Simulation summary

With r2SCAN+rVV10, we obtain for an unsupported (001) nanosheet comprising 6 cationic layers of t-HfO$_2$ (P42/nmc) (indexed on a 3.6 × 3.6 × 5.2 Å cell, with 4 H2O taken up on each face per 25 Å² cell) (remark: not checked against measurements; it may have no barrier to the lower form; only metastable) a Bader charge averaged over surface H$_2$O species that bind no cation of 0.00 e, an average bond length d$_{avg}$ between surface H$_2$O and its 2 coordinating cations of 2.43 angstrom and an average Bader charge on surface H$_2$O groups coordinated to 2 metal atoms of -0.02 e.